Computed values

Compound	System	Functional	Remark	N–host nearest-neighbor distance [Å]	CN(N)
an extra N atom in amorphous Ta50Si20N30	mean over cells, at the highest saddle of the easiest endless path	r²SCAN	a learned potential made the glass	1.72	3.3
added nitrogen atom in amorphous W₂C	mean over cells, at the highest saddle of the easiest endless path	r²SCAN	a learned potential made the glass	1.92	5.3